{"compound": "tin ditelluride (SnTe2)", "space_group": "P-3m1", "method": "r2SCAN+rVV10, harmonic", "remark": "relaxed again to a c axis 15% longer than its try's", "lowest r2SCAN vibrational frequency among modes that double the unit cell (negative for an imaginary mode) [1/cm]": 20, "r2SCAN frequency of the highest-lying Γ phonon before the LO-TO correction [1/cm]": 186, "r2SCAN wavenumber of the lowest Γ-point optical phonon (negative when imaginary) [1/cm]": 88, "mean vibrational frequency from the r²SCAN functional [1/cm]": 96, "phonon zero-point energy computed with the r2SCAN functional [meV/atom]": 17.8, "ratio of upper to lower edge energy of the lowest-energy phonon gap with the r2SCAN meta-GGA (taken as 1 if gapless)": 1}